WMo2NbC4 [Imm2] | DFT-r2SCAN | density 10.04 g/cm³ | mean distance to the nearest neighbour 2.184 Å | lattice constant a 5.681 Å | lattice constant b 5.884 Å | lattice constant c 10.23 Å | mean distance from Nb to its 6 nearest neighbours 2.253 Å
Ru4NiAl3Ge2 [C2/m] | DFT-r2SCAN | density 8.780 g/cm³ | mean distance to the nearest neighbour 2.517 Å | lattice constant a 12.60 Å | lattice constant b 4.211 Å | lattice constant c 5.113 Å | β of the conventional cell 106.1 °
Sr3Au2SnPb3 [Cm] | DFT-PBEsol | density 8.812 g/cm³ | mean distance to the nearest neighbour 2.963 Å | lattice constant a 11.65 Å | lattice constant b 4.948 Å | lattice constant c 9.510 Å | β of the conventional cell 106.2 °
MoWCoNi4Cu [I4mm] | DFT-PBEsol | density 11.30 g/cm³ | mean distance to the nearest neighbour 2.537 Å | lattice constant a 5.094 Å | lattice constant c 14.43 Å | mean distance from W to its 12 nearest neighbours 2.546 Å | mean distance from Mo to its 12 nearest neighbours 2.551 Å